DFT results

Formula  Space group  Case  Theory  Remark  Isotropic ¹⁷O hyperfine coupling a [MHz]  Axial ¹⁷O hyperfine coupling b (A∥ = a + 2b) [MHz]  Quadrupole coupling eQVzz/h of ¹⁷O [MHz]  Net spin on the atom (in its Voronoi cell) [electrons]
monoclinic hafnium dioxide  #14  Lu_Hf–Cuᵢ, charge -1, spin 1/2, about C1 symmetry, nucleus: O with 4 Hf at 2.08 to 2.30 Å and 1 Cu at 2.22 Å, 2.22 Å from the atom with the most spin  DD-PBE0 on HSE06 geometries  this charge is never the stable one  -50.0  -10.1  1.21  0.074